First-principles data

trigonal Sn₂PbSi (No. 156) was studied in HSE03, where its cell volume per atom equals 32.5 Å³/atom.
Within r²SCAN+SOC, orthorhombic Pr₂Co₃CuB₄ (No. 21) is found to have a density of states within about 0.2 eV of the Fermi energy of 0.554 states/eV per atom, a maximum atom-resolved spin moment of 1.902 Bohr magnetons and a largest absolute orbital contribution to an atom's magnetic moment of 0.427 Bohr magnetons.